- BaSc2Cu7 (R-3m): r2SCAN meta-GGA heat of formation -0.08 eV/atom
- Th₂N₂Te (I4/mmm, no. 139), (103) slab: r2SCAN meta-GGA E_surf 0.88 J m-2
- beta-LiPb (Pm-3m), face: (1 0 0): r²SCAN, with faces that PET-OMat relaxed and DFT didn't E_form (5 nm NP, MLFF-only slab relaxation) -0.247 eV/atom
- Pt₂GeTe (P3m1, no. 156): r2SCAN meta-GGA V/N 21.8 Å3/atom